WC predicts that BaLuTe2Br (P4/mmm) has a cell volume per atom of 35.6 Å^3/atom.